1. TlKO2 [R3m, #160]: DFT-HSE06 calculated band gap 2.13 eV
2. K2ZnGeCl6 [R3]: DFT-HSE06 lowest optical phonon at the zone centre (negative if imaginary) 31.87 cm⁻¹